Simulation summary

[MACE-MPA-0 (machine-learned potential)] VWCN (R3m), (11-20) surface, 6.0 Å film: surface energy γ = 2.04 J/m2
[r²SCAN+D3(BJ)] (11-20)-oriented ilmenite CdSnO3 surface (R-3), d_slab = 8.2 Å: electron affinity χ = 5.36 eV